- clean Ta(110), F atom (bonded to 3 Ta of the surface; one of 2 alike) of reacted NF3 (split into N (on Ta) and 3 × F (on Ta)), coverage 0.81 per nm²: r2SCAN on r2SCAN+rVV10 geometries (remark: other products may be lower) initial-state Bader charge of F (no core hole) -0.77 e, Q_Bader of F (final state, incl. core-hole charge) -0.09 e, extra electrons in the adsorbate's Bader volumes with the core hole relative to the ground state (overestimate of charge transfer) 0.32, CLS_max − CLS_min for F 1s over like atoms (initial state) 0.08 eV